With r²SCAN+U, we obtain for ZnCo3O4 in P6_3mc a largest atomic moment of 2.48 μB, a magnetisation of 0.00 T and a lead of parallel spins over the best other order of -38 meV per magnetic atom.

Experiment gives SbO2 (phase not stated) a cohesive energy of 4.1853 eV per atom (0 K). Calculations on clinocervantite (SbO2) with diffusion Monte Carlo on cohesion (with LDA's fixed nodes) yield a cohesive energy by diffusion Monte Carlo of 4.28 eV per atom.

With r²SCAN+rVV10, we obtain for AuSiAs in Cc a bulk modulus of 83 GPa.

Calculations on Mn2SnF12 in R-3 with r²SCAN+U (remark: the magnetic order is undecided) yield a net magnetic moment of 0.4 μB per atom.